Bi substituting for Cd in CdSe in Fm-3m (1 in 16) was studied in r2SCAN meta-GGA, where its density of states within about 0.4 eV of the Fermi level equals 0.091 states/eV per atom.